r2SCAN shifted to the HSE06 gap run on monoclinic Ca2Na4P4Ti (#9) finished: calculated onset energy in excess of the band gap Eg = 0.32 eV, threshold energy for direct absorption of 10 per micrometer = 2.53 eV, α at 589 nm (direct transitions only) = 0.00 per μm, ideal PCE at 0.5 μm absorber thickness (direct transitions only) = 13.1 %
r2SCAN shifted to the HSE06 gap run on Cd2TeO5 (C2/c) finished: calculated onset energy in excess of the band gap Eg = 0.96 eV, threshold energy for direct absorption of 10 per micrometer = 3.93 eV, α at 589 nm (direct transitions only) = 0.00 per μm, ideal PCE at 0.5 μm absorber thickness (direct transitions only) = 3.1 %